Relaxed structures from a DFT study of these cases:
- C on O's site with added H near the interface of amorphous Al2O3 on bixbyite In2O3(001)
- C on O's site near the interface of amorphous Al2O3 on bixbyite In2O3(001)

They can include metastable forms and reference structures, such as a clean host or a free molecule. Learned potentials proposed many of the starting structures, and made any amorphous part.

A periodic cell (Al44CHIn48O137, charge +5), relaxed in r2SCAN:
231
Lattice="10.1571 0 0 0 10.1571 0 0 0 26.5713" pbc="T T T"
O 6.535 4.128 0.049
O 1.628 1.265 0.107
O 1.929 4.429 0.185
O 3.942 9.578 0.363
In 7.91 2.75 1.1
In 0.141 4.979 1.145
In 2.812 7.853 1.078
In 0.262 9.882 1.126
In 5.364 0.63 1.248
In 7.665 7.79 1.171
In 2.74 2.806 1.313
In 5.444 5.479 1.338
O 9.34 1.296 2.077
O 1.304 6.468 2.146
O 6.369 9.143 2.132
O 4.239 4.079 2.216
O 4.101 6.827 2.416
O 1.781 9.208 2.427
O 8.766 4.168 2.468
O 9.138 8.7 2.474
O 3.73 1.374 2.556
O 6.552 1.809 2.601
O 6.879 6.393 2.554
O 1.394 3.714 2.684
In 7.861 0.169 3.312
In 2.717 5.296 3.352
In 10.004 2.712 3.672
In 0.528 7.785 3.656
In 5.577 7.821 3.693
In 4.965 2.715 3.767
In 2.709 0.201 4.006
In 7.834 5.256 4.072
O 8.77 1.307 4.848
O 1.378 1.744 4.802
O 6.471 3.731 4.813
O 9.143 6.842 4.792
O 4.032 8.762 4.777
O 6.826 9.245 4.85
O 3.699 4.184 4.909
O 1.771 6.398 4.902
O 1.283 9.147 5.204
O 4.124 1.387 5.283
O 9.242 4.059 5.251
O 6.338 6.48 5.25
In 0.169 0.525 6.179
In 7.797 2.725 6.184
In 2.699 2.756 6.194
In 5.238 4.953 6.235
In 0.19 5.62 6.192
In 2.688 7.826 6.222
In 7.776 7.814 6.177
In 5.24 9.995 6.18
O 6.349 1.388 7.141
O 9.197 9.148 7.135
O 1.288 4.095 7.189
O 4.113 6.478 7.269
O 1.718 1.334 7.54
O 6.802 4.134 7.522
O 8.754 6.383 7.523
O 9.109 1.748 7.613
O 6.413 8.773 7.606
O 3.655 9.255 7.557
O 4.018 3.716 7.68
O 1.361 6.853 7.662
In 7.752 0.187 8.316
In 2.685 5.298 8.417
In 5.559 2.683 8.678
In 0.487 2.751 8.676
In 9.928 7.81 8.693
In 4.864 7.866 8.736
In 2.65 0.227 9.049
In 7.801 5.239 9.001
O 9.118 3.687 9.816
O 6.405 6.808 9.772
O 1.277 8.838 9.805
O 6.767 1.244 9.915
O 4.008 1.767 9.912
O 8.64 9.203 9.864
O 1.709 4.211 9.96
O 3.615 6.448 10.129
O 6.372 4.005 10.218
O 1.202 1.438 10.31
O 9.154 6.476 10.327
O 4.039 9.186 10.339
In 5.277 5.513 11.071
In 10.137 10.065 11.135
In 7.761 2.679 11.175
In 2.643 2.754 11.224
In 0.11 4.933 11.217
In 7.643 7.796 11.203
In 2.569 7.946 11.24
In 5.197 0.541 11.263
O 4.098 4.171 12.172
O 9.098 1.363 12.331
O 1.291 6.476 12.298
O 6.178 9.095 12.292
O 8.692 4.124 12.506
O 8.938 8.803 12.534
O 1.442 9.312 12.529
O 6.377 1.819 12.627
O 6.568 6.279 12.583
O 1.346 3.706 12.711
O 3.561 1.44 12.766
In 2.691 5.3 13.3
In 7.601 0.113 13.407
O 3.633 7.532 13.439
In 0.29 7.861 13.634
In 9.933 2.74 13.711
In 4.873 2.779 13.768
In 2.489 0.213 14.039
In 5.733 7.647 13.989
In 7.764 5.141 14.065
O 8.945 6.755 14.519
C 3.138 8.294 14.564
O 3.785 4.408 14.791
O 0.949 1.381 14.965
O 7.085 8.885 14.963
O 6.472 3.484 15.103
O 2.05 7.53 15.072
O 5.534 1.028 15.199
O 8.418 1.221 15.172
O 9.178 3.942 15.211
O 6.287 6.145 15.41
O 4.183 8.423 15.476
O 9.863 8.98 15.555
Al 8.39 7.964 15.666
Al 6.93 1.893 15.789
Al 9.857 0.504 15.896
Al 4.625 10.05 16.202
O 3.138 0.82 16.252
O 1.558 3.647 16.28
Al 5.982 4.705 16.324
Al 3.113 4.52 16.383
Al 10.095 4.475 16.556
Al 1.841 1.884 16.724
Al 1.594 7.099 16.782
O 0.138 6.157 16.864
O 4.614 3.88 17.186
O 2.823 5.971 17.221
O 7.44 4.804 17.381
O 8.234 7.798 17.421
O 0.433 0.983 17.471
O 7.057 1.93 17.554
O 5.464 9.642 17.681
O 9.613 3.664 18.131
O 1.192 8.223 18.133
Al 7.717 6.319 18.264
O 2.381 2.648 18.398
Al 7.836 3.339 18.377
H 1.856 5.385 18.41
Al 9.633 8.012 18.571
Al 4.088 3.125 18.697
Al 6.337 0.698 18.787
Al 5.473 8.217 18.887
O 6.188 6.574 19.041
Al 0.931 3.467 19.139
O 3.791 7.777 19.064
Al 0.591 0.619 19.247
O 1.612 5.099 19.34
O 4.834 1.66 19.406
Al 2.329 8.576 19.516
O 9.485 9.508 19.545
O 8.915 6.711 19.562
O 6.742 3.83 19.66
O 2.231 0.144 19.778
O 4.108 4.491 19.838
O 6.535 9.332 19.809
O 7.609 1.373 20.011
O 0.23 2.15 20.116
Al 3.089 6.074 20.149
Al 5.937 5.355 20.512
O 1.917 7.375 20.736
Al 8.069 9.8 20.745
Al 3.965 0.918 20.887
Al 6.527 2.562 20.971
O 4.627 6.536 21.144
Al 8.561 6.72 21.33
Al 9.28 2.197 21.566
O 3.084 2.397 21.643
Al 3.812 4.004 21.595
O 7.28 5.635 21.66
O 3.848 9.486 21.733
O 5.57 1.259 21.781
O 5.509 3.954 21.845
O 7.907 8.322 21.847
O 2.577 5.167 21.857
O 9.141 0.479 22.019
O 7.843 3.003 22.055
O 9.999 6.084 22.098
Al 4.25 7.807 22.244
Al 1.544 6.563 22.348
O 0.267 3.25 22.467
O 1.508 0.627 22.766
Al 1.746 2.367 22.833
Al 6.968 4.261 23.1
O 2.662 7.785 23.156
Al 9.974 4.787 23.336
Al 2.941 9.822 23.288
Al 10.154 10.08 23.404
Al 5.755 1.148 23.538
Al 7.042 8.302 23.451
O 5.331 7.807 23.613
O 0.203 8.411 23.959
O 7.007 10.042 23.997
O 4.139 0.737 24.095
O 6.173 2.738 24.129
O 1.233 5.656 24.124
O 8.485 4.63 24.168
O 6.188 5.423 24.201
O 1.783 2.952 24.506
O 8.02 7.338 24.493
O 9.605 1.013 24.759
Al 1.913 7.907 24.889
O 2.279 9.618 24.893
Al 4.909 6.439 24.96
Al 2.358 4.649 25.123
O 4.096 4.637 25.053
Al 7.54 5.733 25.349
Al 8.005 0.395 25.406
Al 5.304 3.369 25.521
Al 9.472 7.773 25.464
Al 0.518 2.229 25.643
O 3.291 6.998 25.639
Al 3.279 0.612 25.807
O 6.1 6.755 26.343
O 8.686 9.183 26.323
O 4.245 2.129 26.373
O 0.897 7.974 26.388
O 6.991 1.241 26.491
O 9.607 3.278 26.495
O 8.874 6.319 26.565

A periodic cell (Al44CHIn48O137, charge +7), relaxed in r2SCAN:
231
Lattice="10.1571 0 0 0 10.1571 0 0 0 26.5713" pbc="T T T"
O 6.552 4.17 0.008
O 1.629 1.279 0.123
O 1.945 4.453 0.198
O 3.951 9.595 0.329
In 7.921 2.777 1.08
In 0.153 5.004 1.136
In 2.843 7.871 1.087
In 0.277 9.884 1.11
In 5.376 0.64 1.224
In 7.676 7.808 1.162
In 2.752 2.819 1.304
In 5.455 5.5 1.328
O 9.356 1.312 2.045
O 1.332 6.483 2.129
O 6.381 9.16 2.118
O 4.263 4.087 2.188
O 8.791 4.178 2.448
O 4.125 6.839 2.421
O 1.804 9.222 2.413
O 3.755 1.385 2.529
O 6.904 6.402 2.532
O 9.157 8.714 2.459
O 6.577 1.821 2.575
O 1.416 3.726 2.68
In 7.885 0.187 3.281
In 2.741 5.301 3.33
In 10.033 2.713 3.643
In 0.557 7.8 3.627
In 4.997 2.723 3.728
In 5.618 7.827 3.677
In 2.747 0.208 3.972
In 7.873 5.266 4.04
O 4.079 8.784 4.748
O 8.812 1.305 4.827
O 1.415 1.745 4.786
O 6.511 3.731 4.779
O 9.188 6.848 4.764
O 6.878 9.255 4.831
O 3.73 4.179 4.875
O 1.799 6.399 4.886
O 9.277 4.064 5.226
O 6.404 6.487 5.224
O 1.325 9.151 5.178
O 4.167 1.389 5.252
In 0.219 0.527 6.142
In 7.84 2.729 6.14
In 7.842 7.822 6.135
In 5.29 10.008 6.137
In 2.748 2.74 6.152
In 5.29 4.944 6.163
In 0.226 5.625 6.151
In 2.737 7.835 6.161
O 6.396 1.396 7.115
O 1.328 4.094 7.14
O 4.167 6.476 7.137
O 9.275 9.148 7.135
O 6.849 4.141 7.491
O 8.818 6.393 7.502
O 3.709 9.235 7.537
O 1.769 1.318 7.551
O 9.159 1.753 7.582
O 4.067 3.692 7.631
O 6.484 8.782 7.561
O 1.435 6.889 7.662
In 7.807 0.193 8.25
In 2.751 5.276 8.294
In 5.625 2.714 8.636
In 0.532 2.757 8.618
In 4.958 7.81 8.62
In 10.011 7.806 8.667
In 2.735 0.193 9.03
In 7.837 5.252 8.958
O 9.174 3.686 9.789
O 6.493 6.838 9.758
O 8.708 9.213 9.829
O 6.872 1.264 9.872
O 4.104 1.725 9.863
O 1.76 4.222 9.905
O 3.734 6.345 9.888
O 1.355 8.813 10.033
O 6.41 4.046 10.214
O 1.283 1.419 10.306
O 9.249 6.478 10.272
O 4.13 9.139 10.297
In 10.14 10.126 11.031
In 7.801 2.718 11.13
In 2.745 2.784 11.093
In 5.342 5.61 11.098
In 2.782 7.727 11.111
In 5.334 0.484 11.153
In 0.17 4.931 11.155
In 7.8 7.773 11.162
O 4.199 4.112 12.085
O 6.369 9.079 12.194
O 9.17 1.356 12.326
O 1.306 6.518 12.279
O 8.743 4.155 12.483
O 6.831 6.286 12.537
O 9.25 8.821 12.52
O 3.649 1.436 12.638
O 6.471 1.771 12.592
O 1.419 3.666 12.654
O 4.068 6.937 12.667
In 2.788 5.284 13.19
In 7.711 0.073 13.375
In 9.939 2.813 13.639
In 4.995 2.854 13.602
In 5.714 7.589 13.803
In 0.29 7.683 13.753
O 2.174 9.077 13.87
In 7.745 5.127 14.073
In 2.6 0.956 14.229
O 3.571 4.183 14.747
O 8.94 6.682 14.711
C 2.79 8.248 14.678
O 2.257 7.132 14.856
O 7.012 8.816 14.864
O 5.397 1.016 15.131
O 0.834 1.527 15.064
O 6.405 3.457 15.093
O 8.324 1.136 15.207
O 9.079 3.852 15.183
O 3.912 8.62 15.227
O 6.1 6.08 15.345
O 9.825 8.989 15.496
Al 6.824 1.841 15.745
Al 8.332 8.017 15.688
Al 9.8 0.494 15.923
Al 4.538 10.091 16.201
O 3.054 0.932 16.298
Al 2.994 4.525 16.337
Al 5.947 4.667 16.355
O 1.396 3.739 16.45
Al 9.783 4.278 16.667
Al 1.712 1.951 16.899
O 4.48 3.978 17.212
O 2.636 6.061 17.152
O 9.778 5.892 17.294
O 7.422 4.668 17.37
O 8.14 7.896 17.436
O 0.371 0.917 17.522
O 6.86 1.886 17.499
H 3.283 6.732 17.503
O 5.398 9.595 17.614
Al 1.1 6.293 18.065
O 9.483 3.421 18.231
Al 7.872 6.233 18.182
O 0.972 8.015 18.404
O 2.289 2.655 18.49
Al 7.697 3.15 18.486
Al 4.016 3.136 18.729
Al 9.39 8.223 18.686
Al 6.205 0.684 18.755
O 3.721 7.779 18.814
Al 5.467 8.156 18.843
O 6.239 6.534 18.927
Al 0.848 3.5 19.236
Al 0.535 0.661 19.341
O 4.713 1.62 19.377
O 1.446 5.159 19.379
Al 2.311 8.544 19.54
O 6.556 3.842 19.631
O 8.844 6.827 19.622
O 9.337 9.677 19.616
O 2.151 0.1 19.754
O 6.447 9.355 19.789
O 7.495 1.482 19.892
O 3.957 4.438 19.907
O 0.235 2.17 20.242
Al 2.967 5.929 20.304
Al 5.925 5.408 20.471
O 1.99 7.358 20.804
Al 7.931 9.892 20.806
Al 3.977 0.927 20.924
Al 6.488 2.621 20.988
O 4.592 6.594 21.02
Al 8.518 6.78 21.384
O 7.242 5.672 21.64
Al 9.294 2.249 21.681
O 3.083 2.37 21.704
Al 3.799 3.969 21.694
O 3.812 9.486 21.699
O 5.599 1.258 21.769
O 5.491 3.992 21.861
O 7.83 8.381 21.864
O 7.838 3.081 22.001
O 2.582 5.171 21.966
O 9.034 0.539 22.069
O 9.974 6.115 22.119
Al 4.214 7.806 22.212
Al 1.508 6.598 22.451
O 0.277 3.285 22.552
O 1.453 0.617 22.74
Al 1.737 2.347 22.887
Al 6.946 4.305 23.099
O 2.653 7.821 23.185
Al 2.9 9.815 23.279
Al 9.945 4.823 23.378
Al 10.11 10.082 23.414
Al 6.994 8.319 23.483
Al 5.737 1.159 23.553
O 5.29 7.809 23.582
O 0.193 8.406 23.942
O 6.97 10.055 24.021
O 4.107 0.744 24.053
O 6.156 2.761 24.099
O 8.447 4.642 24.169
O 6.164 5.456 24.191
O 1.206 5.676 24.157
O 1.805 2.939 24.543
O 8.005 7.341 24.476
O 9.594 1.025 24.766
Al 1.909 7.954 24.931
O 2.237 9.669 24.89
O 4.081 4.658 25.02
Al 4.885 6.46 24.958
Al 2.349 4.653 25.134
Al 7.991 0.411 25.414
Al 7.507 5.736 25.367
Al 5.301 3.397 25.504
Al 9.453 7.777 25.457
Al 0.515 2.232 25.663
O 3.279 7.027 25.65
Al 3.269 0.641 25.797
O 4.247 2.15 26.342
O 6.084 6.783 26.331
O 8.666 9.191 26.307
O 0.873 8.009 26.397
O 6.982 1.286 26.472
O 9.612 3.315 26.472
O 8.867 6.331 26.553

A periodic cell (Al44CHIn48O137, charge +7), relaxed in r2SCAN:
231
Lattice="10.1571 0 0 0 10.1571 0 0 0 26.5713" pbc="T T T"
O 8.874 6.362 -0.002
O 1.621 1.307 0.133
O 6.533 4.181 0.055
O 1.933 4.479 0.212
O 3.928 9.618 0.354
In 7.901 2.788 1.104
In 0.13 5.012 1.149
In 2.812 7.886 1.09
In 0.263 9.913 1.129
In 5.358 0.656 1.244
In 7.661 7.823 1.17
In 2.735 2.836 1.317
In 5.434 5.513 1.341
O 9.336 1.325 2.075
O 1.301 6.492 2.14
O 6.359 9.17 2.126
O 4.239 4.103 2.221
O 4.093 6.848 2.419
O 1.774 9.232 2.435
O 8.771 4.187 2.472
O 6.879 6.419 2.547
O 9.132 8.729 2.476
O 3.719 1.394 2.56
O 6.546 1.83 2.603
O 1.394 3.721 2.702
In 7.854 0.188 3.296
In 2.714 5.306 3.339
In 0.516 7.801 3.636
In 10.011 2.715 3.668
In 5.576 7.839 3.673
In 4.949 2.723 3.757
In 2.703 0.215 4.001
In 7.824 5.263 4.05
O 8.782 1.298 4.84
O 6.461 3.737 4.795
O 9.137 6.845 4.774
O 4.029 8.777 4.753
O 6.827 9.254 4.841
O 1.375 1.75 4.865
O 3.676 4.173 4.916
O 1.756 6.396 4.879
O 9.231 4.053 5.245
O 6.333 6.483 5.229
O 1.277 9.153 5.2
O 4.114 1.389 5.298
In 7.784 2.71 6.131
In 0.176 5.618 6.143
In 7.767 7.807 6.139
In 0.163 0.513 6.175
In 2.714 2.735 6.218
In 5.228 4.952 6.188
In 2.685 7.818 6.167
In 5.234 9.985 6.156
O 6.366 1.368 7.105
O 9.2 9.132 7.126
O 1.275 4.092 7.179
O 4.102 6.467 7.194
O 6.789 4.123 7.489
O 8.728 6.357 7.501
O 3.637 9.224 7.524
O 9.087 1.737 7.598
O 1.346 6.833 7.612
O 6.408 8.752 7.584
O 1.67 1.325 7.701
O 3.998 3.708 7.702
In 7.75 0.149 8.27
In 2.67 5.295 8.346
In 5.607 2.684 8.616
In 0.425 2.788 8.599
In 9.919 7.764 8.636
In 4.858 7.814 8.668
In 7.725 5.25 8.971
In 2.659 0.092 9.073
O 4.114 1.635 9.735
O 9.106 3.666 9.803
O 6.361 6.79 9.775
O 1.28 8.68 9.85
O 8.611 9.135 9.84
O 6.829 1.226 9.87
O 1.645 4.128 9.998
O 3.557 6.322 10.004
O 6.365 4.009 10.237
O 9.127 6.459 10.281
O 4.067 9.079 10.309
O 1.515 1.156 10.754
In 2.905 2.779 10.947
In 7.785 2.639 11.123
In 5.216 5.551 11.114
In 10.107 9.817 11.124
In 5.304 0.439 11.151
In 0.044 4.952 11.151
In 7.634 7.739 11.2
In 2.666 7.785 11.271
O 4.144 4.003 12.097
O 6.218 9.045 12.239
O 9.19 1.23 12.28
O 8.785 4.09 12.537
O 1.154 6.149 12.541
O 3.926 1.256 12.615
O 6.579 1.796 12.629
O 6.64 6.241 12.556
O 8.966 8.667 12.593
O 1.501 9.037 12.601
O 3.899 6.864 12.8
In 1.998 0.837 12.942
O 1.579 2.939 13.105
In 2.775 5.102 13.251
In 7.607 0.024 13.453
In 9.781 2.672 13.698
In 5.007 2.633 13.765
In 5.532 7.617 13.848
In 0.236 7.698 13.812
In 7.643 5.11 13.999
O 8.834 6.584 14.631
O 3.797 4.164 14.728
O 6.897 8.791 14.893
O 1.687 0.119 15.133
O 8.822 1.1 15.095
O 6.474 3.637 15.059
O 2.038 8.024 15.094
O 5.961 1.175 15.172
C 2.498 9.163 15.169
O 3.769 9.367 15.213
O 8.92 3.552 15.396
O 6.096 6.285 15.493
O 9.629 8.76 15.629
Al 7.404 2.159 15.72
Al 8.118 7.813 15.691
Al 10.109 0.181 15.939
Al 4.784 0.374 16.196
O 1.492 3.437 16.316
Al 3.097 4.253 16.279
Al 5.972 4.786 16.365
O 3.607 1.581 16.643
Al 9.976 4.203 16.612
O 2.75 5.972 16.714
H 3.512 6.557 16.819
O 0.015 5.865 16.853
Al 2.025 1.896 17.171
O 4.587 4.085 17.268
O 7.429 4.796 17.415
O 0.555 0.923 17.456
O 7.151 1.98 17.489
O 8.082 7.761 17.461
O 5.445 9.731 17.622
Al 1.336 6.377 17.762
O 9.585 3.6 18.263
Al 7.648 6.289 18.342
O 0.995 8.026 18.29
Al 7.806 3.316 18.488
Al 9.413 8.138 18.618
Al 6.33 0.77 18.744
O 2.365 2.826 18.658
Al 4.13 3.216 18.754
Al 5.399 8.287 18.848
O 3.677 7.772 18.892
O 6.1 6.629 19.049
O 1.607 5.325 19.184
Al 0.479 0.703 19.327
Al 0.911 3.67 19.3
O 4.862 1.744 19.471
Al 2.244 8.591 19.513
O 9.322 9.647 19.516
O 8.839 6.772 19.611
O 2.091 0.14 19.663
O 6.671 3.924 19.678
O 6.444 9.423 19.802
O 4.082 4.562 19.911
O 7.569 1.5 19.954
O 0.23 2.245 20.203
Al 3.023 6.091 20.218
Al 5.873 5.443 20.549
O 1.938 7.446 20.804
Al 7.957 9.91 20.789
Al 4.127 1.022 21.01
Al 6.534 2.659 20.997
O 4.569 6.64 21.135
Al 8.518 6.796 21.388
Al 9.305 2.28 21.657
O 3.138 2.43 21.727
Al 3.799 4.062 21.668
O 7.224 5.721 21.687
O 3.83 9.572 21.714
O 5.698 1.292 21.844
O 5.496 4.01 21.888
O 2.519 5.205 21.858
O 7.852 8.408 21.859
O 9.093 0.553 22.031
O 7.864 3.118 22.044
O 9.974 6.144 22.116
Al 4.231 7.893 22.259
Al 1.516 6.642 22.407
O 0.294 3.323 22.528
O 1.472 0.679 22.75
Al 1.761 2.407 22.883
Al 6.958 4.332 23.128
O 2.66 7.87 23.183
Al 2.909 9.885 23.286
Al 9.963 4.856 23.373
Al 10.131 10.124 23.413
Al 7.022 8.356 23.485
Al 5.781 1.196 23.616
O 5.313 7.87 23.623
O 0.199 8.45 23.953
O 7.012 10.084 24.042
O 4.136 0.78 24.084
O 1.23 5.713 24.142
O 6.183 2.802 24.151
O 8.471 4.686 24.188
O 6.174 5.488 24.218
O 1.8 2.987 24.549
O 8.019 7.38 24.494
O 9.602 1.059 24.769
Al 1.917 7.989 24.916
O 2.241 9.708 24.892
O 4.085 4.691 25.05
Al 4.899 6.502 24.975
Al 2.351 4.701 25.151
Al 8.016 0.436 25.439
Al 7.526 5.782 25.372
Al 5.295 3.429 25.533
Al 9.47 7.812 25.47
O 3.283 7.056 25.65
Al 0.516 2.267 25.665
Al 3.267 0.668 25.815
O 8.689 9.22 26.335
O 4.243 2.174 26.372
O 6.093 6.809 26.355
O 0.892 8.034 26.398
O 6.981 1.286 26.497
O 9.599 3.322 26.498

A periodic cell (Al44CHIn48O137, charge +5), relaxed in r2SCAN:
231
Lattice="10.1571 0 0 0 10.1571 0 0 0 26.5713" pbc="T T T"
O 6.555 4.153 0.035
O 1.636 1.27 0.121
O 1.939 4.436 0.193
O 3.954 9.591 0.354
In 7.923 2.768 1.1
In 0.152 4.995 1.147
In 2.827 7.867 1.087
In 0.271 9.889 1.128
In 5.372 0.643 1.247
In 7.675 7.802 1.176
In 2.75 2.814 1.318
In 5.452 5.492 1.338
O 9.35 1.31 2.066
O 1.319 6.482 2.139
O 6.378 9.156 2.127
O 4.253 4.087 2.206
O 4.115 6.837 2.417
O 1.794 9.221 2.424
O 3.744 1.384 2.55
O 8.778 4.183 2.462
O 6.891 6.403 2.549
O 9.149 8.714 2.473
O 6.564 1.823 2.595
O 1.404 3.728 2.683
In 7.872 0.184 3.308
In 2.729 5.308 3.348
In 10.016 2.724 3.667
In 0.542 7.797 3.654
In 5.59 7.833 3.691
In 4.979 2.726 3.763
In 2.723 0.213 4.003
In 7.847 5.268 4.068
O 8.784 1.32 4.838
O 1.393 1.755 4.79
O 6.486 3.744 4.802
O 9.156 6.853 4.777
O 4.045 8.777 4.763
O 6.839 9.258 4.841
O 3.714 4.195 4.896
O 1.784 6.411 4.891
O 9.255 4.07 5.24
O 6.354 6.493 5.24
O 1.296 9.159 5.195
O 4.138 1.4 5.273
In 0.185 0.538 6.171
In 7.811 2.737 6.176
In 2.713 2.769 6.183
In 5.252 4.964 6.224
In 0.204 5.63 6.181
In 2.703 7.839 6.21
In 7.792 7.827 6.167
In 5.255 10.008 6.172
O 6.364 1.401 7.128
O 9.211 9.161 7.119
O 1.303 4.106 7.171
O 4.128 6.493 7.242
O 1.734 1.348 7.525
O 6.816 4.146 7.507
O 8.768 6.394 7.501
O 3.671 9.271 7.534
O 9.125 1.76 7.598
O 1.377 6.861 7.644
O 6.432 8.787 7.594
O 4.035 3.728 7.663
In 7.768 0.202 8.305
In 2.705 5.311 8.4
In 5.573 2.697 8.668
In 0.502 2.761 8.664
In 9.949 7.822 8.672
In 4.881 7.876 8.715
In 2.672 0.249 9.032
In 7.815 5.25 8.983
O 9.126 3.691 9.801
O 6.421 6.819 9.753
O 1.3 8.859 9.767
O 8.665 9.22 9.847
O 6.784 1.26 9.9
O 4.026 1.789 9.902
O 1.724 4.218 9.932
O 3.641 6.46 10.087
O 6.384 4.02 10.204
O 1.214 1.453 10.297
O 9.166 6.483 10.284
O 4.067 9.209 10.299
In 5.294 5.533 11.056
In 0.002 10.065 11.118
In 5.217 0.548 11.249
In 7.767 2.693 11.167
In 2.657 2.775 11.209
In 0.122 4.946 11.184
In 7.672 7.806 11.169
In 2.596 7.968 11.2
O 4.112 4.208 12.166
O 1.293 6.495 12.203
O 6.233 9.11 12.247
O 9.107 1.353 12.32
O 8.711 4.134 12.492
O 8.965 8.765 12.531
O 1.445 9.326 12.498
O 6.387 1.83 12.62
O 6.631 6.273 12.559
O 3.553 1.444 12.739
O 1.355 3.735 12.684
O 3.769 7.617 13.209
In 2.693 5.369 13.264
In 7.631 0.101 13.39
In 0.326 7.833 13.626
In 9.966 2.736 13.659
In 4.851 2.778 13.736
In 5.798 7.636 13.948
In 2.489 0.199 14.016
In 7.775 5.14 14.06
C 3.192 8.254 14.376
O 9.053 6.672 14.63
O 3.642 4.313 14.76
O 2.184 7.385 14.768
O 7.149 8.836 14.924
O 0.959 1.397 14.972
O 5.518 0.921 15.146
O 6.379 3.42 15.129
O 8.397 1.174 15.2
O 9.097 3.835 15.171
O 4.215 8.363 15.341
O 6.279 6.076 15.39
O 9.918 8.982 15.488
Al 8.464 7.975 15.662
Al 6.874 1.822 15.761
Al 9.867 0.486 15.875
H 2.42 6.781 15.978
O 3.139 0.786 16.248
Al 4.599 9.962 16.158
Al 2.979 4.492 16.328
Al 5.965 4.662 16.35
O 1.424 3.624 16.402
Al 9.849 4.239 16.631
Al 1.831 1.827 16.743
O 2.483 6.109 16.789
O 4.479 4.003 17.212
O 9.786 5.851 17.298
O 7.429 4.641 17.387
O 8.219 7.875 17.418
O 0.445 0.9 17.479
O 6.92 1.847 17.529
O 5.396 9.542 17.665
Al 1.166 6.32 17.941
O 9.528 3.406 18.208
Al 7.936 6.215 18.155
O 2.359 2.593 18.426
O 1.016 8.018 18.376
Al 7.744 3.16 18.451
Al 4.055 3.11 18.699
Al 9.438 8.22 18.679
Al 6.24 0.633 18.759
Al 5.484 8.104 18.849
O 6.303 6.505 18.948
O 3.749 7.633 18.99
Al 0.941 3.49 19.13
O 1.608 5.158 19.202
Al 0.615 0.674 19.284
O 4.774 1.619 19.393
Al 2.331 8.522 19.534
O 8.887 6.83 19.624
O 9.417 9.679 19.609
O 6.655 3.806 19.662
O 2.224 0.086 19.764
O 6.497 9.303 19.799
O 7.536 1.413 19.946
O 4.06 4.448 19.86
O 0.311 2.184 20.204
Al 3.107 6.026 20.173
Al 5.989 5.37 20.469
O 1.995 7.345 20.797
Al 7.988 9.874 20.789
Al 3.977 0.903 20.9
Al 6.519 2.574 20.992
O 4.675 6.546 21.101
Al 8.553 6.769 21.374
Al 9.327 2.239 21.622
Al 3.83 3.979 21.616
O 3.107 2.371 21.675
O 7.296 5.642 21.658
O 3.845 9.472 21.728
O 5.597 1.238 21.784
O 5.52 3.96 21.863
O 2.602 5.153 21.874
O 7.878 8.37 21.878
O 7.863 3.036 22.029
O 9.091 0.531 22.057
O 10.004 6.106 22.118
Al 4.247 7.789 22.231
Al 1.563 6.547 22.385
O 0.292 3.271 22.538
O 1.494 0.619 22.761
Al 1.767 2.356 22.861
Al 6.971 4.287 23.094
O 2.671 7.784 23.183
Al 2.933 9.809 23.289
Al 9.97 4.811 23.363
Al 10.137 10.089 23.412
Al 7.022 8.318 23.48
Al 5.752 1.153 23.553
O 5.317 7.81 23.612
O 0.198 8.421 23.963
O 6.993 10.052 24.026
O 4.13 0.741 24.081
O 6.179 2.746 24.123
O 1.247 5.65 24.135
O 8.477 4.641 24.176
O 6.186 5.439 24.198
O 1.823 2.931 24.534
O 8.017 7.343 24.495
O 9.61 1.022 24.773
Al 1.918 7.922 24.91
O 2.274 9.634 24.898
Al 4.906 6.45 24.966
Al 2.369 4.637 25.133
O 4.104 4.649 25.058
Al 8.007 0.411 25.42
Al 7.531 5.736 25.364
Al 5.318 3.382 25.519
Al 9.467 7.784 25.468
Al 0.529 2.232 25.657
O 3.294 7.013 25.656
Al 3.282 0.627 25.806
O 6.1 6.77 26.342
O 8.682 9.193 26.325
O 4.255 2.141 26.365
O 0.892 7.988 26.395
O 6.994 1.269 26.492
O 9.619 3.297 26.488
O 8.877 6.329 26.566
